compound	space group	system	functional	result
monoclinic Ag$_2$Ba$_2$F$_7$	C2/m	-	DFT-HSE06	calculated band gap 0.84 eV
triclinic SnAgF$_6$	P-1	119Sn Mössbauer spectrum	DFT-r2SCAN	isomer shift against CaSnO3 or SnO2 (Sn) -0.24 mm/s; quadrupole splitting (Sn) 0.92 mm/s; field gradient Vzz (Sn) -11.1 ×10²¹ V/m²; field gradient's asymmetry (Sn) 0.09